Calculations on Sr2Bi2O7 [C2/m] with PET-OMat-S (machine-learned potential) yield a wavenumber of the lowest-lying optical phonon at the Brillouin zone centre (negative if imaginary) of -58.75 cm-1.
Calculations on La2Nb2O7 [C2/m] (on the lattice of La2Ti2O7) with PBEsol+DMFT yield a largest long-lived d-shell local moment in the paramagnetic state of 0.269 Bohr magnetons, a largest instantaneous d-electron local moment of 1.462 Bohr magnetons and a quasiparticle mass enhancement of 1.305.
Calculations on LaBiO2 [R-3m] with MACE-MPA-0 (machine-learned potential) yield an elastic constant C44 of 6.93 GPa and an isotropic Poisson ratio (VRH) of 0.396.
Calculations on Ni₃Cu₂Al [C2/m, No. 12] with EAM (force field) (remark: doubtful) yield a wavenumber of the lowest-lying optical phonon at the Brillouin zone centre (negative if imaginary) of 87.62 cm-1.
With DFT-LDA, we obtain for MoP [P-6m2] (+2.4% shear strain between [11-20] and [0001]) a D(E) averaged from about 0.2 eV below to about 0.2 eV above E_F of 0.379 states/eV per atom, an average electron speed at the Fermi level of 6.351 10⁵ m/s, an E_strain of 4.739 meV per atom and a shearing stress (τ) of 4.533 GPa.
With DFT-LDA, we obtain for ReTe₂ [P6̄m2, No. 187] (lattice fixed to that of WTe₂) (remark: doubtful) a max. atomic spin moment m_s of 0.321 Bohr magnetons.
With DFT (r2SCAN), we obtain for CrMn2Pt [Fm-3m] (remark: doubtful: the run may have ended in a false, metastable or unconverged electronic or spin state) a ρ of 9.677 g cm⁻³, an avg. NN distance r_NN of 2.709 Å, a lattice parameter a of 6.257 Å and an average nearest-neighbor distance at the 8-coordinate Pt site of 2.709 Å.
Calculations on Cr₂Ru [P3̄m1, No. 164] with DFT (r2SCAN) (remark: doubtful) yield a ΔH_f of 0.1 eV/atom.
With DFT-LDA, we obtain for Hg3AsI3 [Pm] a computed bandgap of 0.2 eV.
Calculations on GeSb₂Se₂Te₂ [R3̄m, No. 166] with rSCAN yield a D(E) averaged from about 0.2 eV below to about 0.2 eV above E_F of 0.454 states/eV per atom.
With r2SCAN+rVV10, we obtain for NiO [I4/m, No. 87] (lattice fixed to that of SnO) a net spin moment of 1.0 Bohr magnetons per atom.
With DFT (r2SCAN), we obtain for TiTa₃B₄ [Pmm2, No. 25] (uniaxial strain ∥ [001]: -1.2%) a mean atomic volume of 11 A^3/atom.
With DFT (PBEsol), we obtain for HfW₃C₂N₂ [C2/m, No. 12] a mean atomic volume of 11 A^3/atom.
With DFT (PBEsol), we obtain for Ca₂SnO₄ [Fddd, No. 70] a median optical excitation energy of 7.909 eV.
With DFT (r2SCAN), we obtain for Ba2GeSe4 [P21/m] (+3% biaxial strain in the (100) plane) a computed bandgap of 2.0 eV.
Calculations on MnPt₅ [Amm2, No. 38] with PET-OMat-S (machine-learned potential) yield a mean atomic volume of 15 A^3/atom.
With r2SCAN+D3(BJ), we obtain for ordered TiBr₂.₅Cl₀.₅ [Amm2, No. 38] a computed minimum direct band gap of 0.450 eV.
With DFT (r2SCAN), we obtain for WSiC₂ [R3m, No. 160] (+1.6% strain along the [11̄00] axis, no transverse cell relaxation) an avg. NN distance r_NN of 1.940 Å, a minimum distance from Si to its nearest neighbors of 1.880 Å and a longest Si–X distance (X = first-shell neighbor) of 1.967 Å.
Calculations on Cs2SrS2O8 [R-3m] with hybrid DFT (HSE06) yield a computed minimum direct band gap of 7.463 eV.
Calculations on ZrGeSeTe3 [Cmc21] with r2SCAN+D3(BJ) yield a ΔH_f of -0.7 eV/atom.
Calculations on Y₄NO₃ [Pm3̄m, No. 221] with hybrid DFT (HSE06) (remark: without LO-TO splitting) yield a highest-frequency Γ mode without LO–TO splitting of 428 cm-1.
With DFT-LDA, we obtain for Cs₃Cu₂I [P4/mmm, No. 123] an arithmetic mean of the Voigt and Reuss shear moduli of 7.94 GPa, a Young's modulus (Voigt–Reuss–Hill average) of 20.61 GPa, an elastic constant C11 of 28.25 GPa, an elastic constant C12 of 14.94 GPa, an elastic constant C13 of 7.21 GPa and an elastic constant C33 of 37.43 GPa.
With PET-MAD-S 1.6 (machine-learned potential), we obtain for AgCuF₆ [P312, No. 149] ([11̄00], [0001] shear strain component = +3.6%) an E_strain of 0.942 meV per atom and a shearing stress (τ) of 0.778 GPa.
Calculations on Nb2Ru5Ni [Pmmm] with SG4 yield a computed bandgap of 0.0 eV.